Calculated properties

defect complex of an oxygen vacancy and an added nitrogen atom near the a-Al2O3/a-InGa3Zn2O8 heterointerface, 0.8 Å into the amorphous InGa3Zn2O8 from interface 2 by HISS (remark: one site in one model; a metastable level in HSE06; the glass itself may hold the carrier; the passivant doesn't stay bonded at the defect; includes a wider rearrangement of the stack; an unsure charge correction; the same calculation in HSE06 missed its lab check) → transition level above valence band of amorphous InGa3Zn2O8 (+4/+3) 3.67 eV
an O vacancy with added N near the interface of amorphous HfO2 on amorphous InGa3Zn2O8, 0.2 Å into the amorphous HfO2 from interface 1 by HISS (remark: one site in one model; the glass itself may hold the carrier; includes a wider rearrangement of the stack; the same calculation in HSE06 missed its lab check) → transition level above valence band of amorphous InGa3Zn2O8 (+4/+3) 3.06 eV